{"formula": "ring opening of adsorbed cyclo[SiSiSi] to adsorbed SiSiSi on Ru(0001)", "xc": "RPBE//rev-vdW-DF2", "remark": "not checked against measurements; an adsorbate's atoms are at most weakly bonded to each other", "surface reaction energy ΔE, each adsorbate in its own cell [eV]": 0.28}